Computed values

When a surface Al atom (bonded to 3 O, and to 2 Cl of the adsorbate; 0.5 Å above the adsorbate-free surface's top heavy atom) beside reacted Si2Cl6 (split into Cl5Si2 (on Al and O) and Cl (on Al)) on bare alpha-Al2O3 (0001) (adsorbed at an areal density of 0.73/nm²) is calculated with r2SCAN+rVV10 (remark: other products may be lower), the shortest bond length Al-O is 1.71 Å, the longest bond length Al-O is 1.86 Å, the shortest bond length Al-Cl (to the adsorbate) is 2.39 Å and the longest bond length Al-Cl (to the adsorbate) is 2.51 Å.